Computed values

crystal  space group  system  functional  remark  result
In5Pt  P21/m, no. 11  -  hybrid DFT (HSE06)  -  density of states within about 0.4 eV of the Fermi level 0.345 states/eV per atom
B1 chromium nitride (001)  -  film thickness 6.1 Å  PBEsol+SOC  not the ground state  net magnetic moment 0.90 μB per atom